With r²SCAN with the gap of HSE06, with independent particles, we obtain for Ag<sub>2</sub>CdGeSe<sub>4</sub> (space group I-4) a k (film, λ = 248 nm) of 1.25 and a thin-film refractive index (n) at λ = 248 nm of 2.64.

Calculations on ScInMoO6 (space group Pbcn) (gap: HSE06, wavelength: 248, period: 100, width: 30, height: 150) with Meep, on r²SCAN with the gap of HSE06 yield a polarization extinction ratio (PER) of the wire grid at 248 nm of 47.5 dB and a wire-grid transmittance T at λ = 248 nm of 42 %.